Computed values

[r²SCAN] Rb3BiF7 [Cm]: formation enthalpy = -2.7 eV/atom
[r2SCAN+rVV10] orthorhombic Ba2P [Cmce, No. 64]: formation enthalpy = -1.0 eV/atom
[r²SCAN] BiGeTeO6 [P-31c]: formation enthalpy = -1.3 eV/atom
[r²SCAN] Ca5Ge2As [I4/mcm]: formation enthalpy = -0.9 eV/atom